Computed values

Within r2SCAN on HSE06 geometries, a germanium atom occupying a silicon lattice site in alpha-quartz SiO₂ (charge -1, spin 1/2, about C1 symmetry, nucleus: O with 1 Si at 1.59 Å and 1 Ge at 1.80 Å, 1.8 Å from the atom with the most spin) (remark: a lower, rearranged state exists; in a test radical the isotropic part was over 25% off the all-electron value) is found to have an isotropic ¹⁷O hyperfine coupling a of -42.9 MHz and an axial ¹⁷O hyperfine coupling b (A∥ = a + 2b) of -4.70 MHz.

Within DD-PBE0 on HSE06 geometries, F on O's site next to F on O's site in monoclinic HfO2 (P21/c) (charge -1, spin 1/2, on the O site with 3 Hf at a mean 2.08 Å and the O site with 3 Hf at a mean 2.08 Å, about C1 symmetry, nucleus: O with 3 Hf at 2.02 to 2.09 Å, 3.64 Å from the atom with the most spin) is found to have an isotropic ¹⁷O hyperfine coupling a of -13.0 MHz, an axial ¹⁷O hyperfine coupling b (A∥ = a + 2b) of -4.87 MHz, a quadrupole coupling eQVzz/h of ¹⁷O of 0.97 MHz and a net spin on the atom (in its Voronoi cell) of 0.063 electrons.